CCsN<sub>5</sub> (No. 14)
functional: r2SCAN shifted to the HSE06 gap
direct-transition absorption onset at α = 1 × 10⁴ cm⁻¹: 3.61 eV
calculated absorption onset relative to the band gap: 0.05 eV
direct-transition absorption onset at α = 10 × 10⁴ cm⁻¹: 3.90 eV
direct absorption coefficient at 589 nm: 0.00 per μm
maximum theoretical PV efficiency for a 0.5-micrometer-thick absorber (direct absorption only): 0.5 %